Calculated properties

r²SCAN gives orthorhombic Pt<sub>4</sub>Mg<sub>4</sub>Y<sub>3</sub> (Immm) an interband contribution to ε<sub>2</sub> at 0.5 eV of 80, an interband contribution to ε<sub>2</sub> at 0.75 eV of 58, an interband contribution to ε<sub>2</sub> at 1 eV of 46, an interband contribution to ε<sub>2</sub> at 1.25 eV of 32, an interband contribution to ε<sub>2</sub> at 1.5 eV of 24 and an interband contribution to ε<sub>2</sub> at 2 eV of 16. r²SCAN gives tetragonal HfLa<sub>4</sub>N<sub>5</sub> (I4) an interband contribution to ε<sub>2</sub> at 3 eV of 3.9 and an interband contribution to ε<sub>2</sub> at 5 eV of 7.7.